Calculated properties

GeS(001)/InGaAs2(100) [zincblende (110)] interface
functional: r2SCAN+rVV10 with HSE06 band edges
VBM of the film relative to the substrate: -0.21 eV
CBM of the film relative to the substrate: 0.92 eV

polar orthorhombic hafnia-structured ZrO2(210) with a Pt3Sn(111) overlayer
functional: r2SCAN+rVV10
remark: this method failed a lab check: a work of adhesion's change between two substrates
interface separation energy: 1.28 J m-2
adhesion energy W_ad (capped at twice the metal's surface energy): 1.28 J m-2
contact angle (CA): 105 °

CaF2(110) deposited on Ca3AsN(100)
functional: r2SCAN+rVV10
work of separation per unit area: 1.35 J m-2
shortest distance across the interface: 2.20 Å
interface dipole: 0.11 eV

CoSi(110)/Gd2O3(110) contact
functional: r2SCAN+rVV10 with HSE06 band edges
remark: this method failed a lab check: a barrier's change between two metals on one substrate; 4f levels left out
n-type Schottky barrier height: 1.67 eV
p-type Schottky barrier height: 3.73 eV

Nb5Se4(110) deposited on TiRu(100)
functional: r2SCAN+rVV10
work of separation per unit area: 2.36 J m-2
shortest distance across the interface: 2.39 Å
contact potential across the interface: -0.01 eV

Sr2Ta2O7(010) deposited on GdGaO3(001)
functional: r2SCAN+rVV10
work of separation per unit area: 1.24 J m-2
shortest distance across the interface: 2.36 Å
interface dipole: -2.24 eV

GaN(10-10) with a La overlayer
functional: r2SCAN
interfacial energy σ: -1.02 J m-2

P-4m2 Si3Ge(112) [diamond structure (110)] on F-43m BeTe(110)
functional: r2SCAN+rVV10
remark: not checked against measurements
VBM of the film relative to the substrate: 0.46 eV
CBM of the film relative to the substrate: -1.11 eV

largely disordered AgZr/Al2O3, with 2 interfacial O atoms per nm²
functional: r2SCAN
remark: a learned potential made the glass; this method failed its lab check
metal gate effective work function: 4.071 eV

La(111) on ZrC(001) (rock salt structure)
functional: r2SCAN+rVV10
interface separation energy: 2.10 J m-2
adhesion energy W_ad (capped at twice the metal's surface energy): 1.70 J m-2
contact angle (CA): 0 °
interfacial distance: 2.53 Å

Fd-3m LaMg2(111) on P63/mmc BaNiO3(10-10)
functional: r2SCAN+rVV10
shortest distance across the interface: 2.02 Å
interface dipole: 0.44 eV

BaF2(110) with a Pt(001) overlayer
functional: r2SCAN+rVV10
interfacial distance: 2.25 Å

Al3In on amorphous Al2O3
functional: r2SCAN
remark: a learned potential made the glass
workfunction of the detached gate metal: 4.096 eV
unrelaxed work of separation: 1.452 J m-2

PtGa2 on GaP(001)
functional: r2SCAN
interfacial energy σ: 0.98 J m-2

tetragonal YSi2(001)/LaSeF(10-10) contact
functional: r2SCAN+rVV10 with HSE06 band edges
remark: this method failed a lab check: a barrier's change between two metals on one substrate
n-type Schottky barrier height: 0.62 eV
p-type Schottky barrier height: 1.83 eV

Ca4P2O(001)/BeSiN2(100) interface
functional: r2SCAN+rVV10 with HSE06 band edges
VBM of the film relative to the substrate: 1.55 eV
CBM of the film relative to the substrate: -2.92 eV

NiS(10-11)/Na3P(10-10) contact
functional: r2SCAN+rVV10 with HSE06 band edges
remark: this method failed a lab check: a barrier's change between two metals on one substrate
n-type Schottky barrier height: 0.64 eV
p-type Schottky barrier height: 0.52 eV

AlMo/Al2O3
functional: r2SCAN with HSE06 band edges
remark: a learned potential made the glass; doubtful
p-type Schottky barrier height: 4.657 eV

crystalline NbZrN2 on amorphous ZrO2 with 7 O/nm² between them
functional: r2SCAN with HSE06 band edges
remark: a learned potential made the glass; doubtful
p-type Schottky barrier height: 3.238 eV

diamond(001) with a PtGa2 overlayer
functional: r2SCAN with HSE06 band edges
remark: this method failed its lab check
n-type Schottky barrier height: 4.75 eV
p-type Schottky barrier height: 0.54 eV

MgTe0.6875S0.3125/Cd0.75Hg0.25Se grown on GaSb(001)
functional: HSE06 + spin-orbit coupling
CBM of the second layer relative to the first layer: -1.822 eV
VBM of the first layer relative to the second layer: 0.040 eV
calculated band gap of the first layer: 2.700 eV
calculated band gap of the second layer: 0.918 eV

I-42d CuInSe2(101) on I-42d CuInS2(101), fit 2
functional: HSE06
remark: not checked against measurements
VBM of the film relative to the substrate: 0.26 eV
CBM of the film relative to the substrate: -0.19 eV
measured: the interface of CuInS2 with CuInSe2 (chalcopyrite): valence band offset 0.87 eV (in size, XPS)

Ba on AlAs(110)
functional: r2SCAN with HSE06 band edges
remark: this method failed a lab check: a barrier's change between two contacts on one III–V crystal; this method failed a lab check: a barrier's change between two nitrides or other such compounds on Si or Ge
n-type Schottky barrier height: 0.64 eV
p-type Schottky barrier height: 1.35 eV

Yb3Si5(10-10) deposited on TaSi2(0001)
functional: r2SCAN+rVV10
work of separation per unit area: 2.96 J m-2
shortest distance across the interface: 2.43 Å
contact potential across the interface: -0.11 eV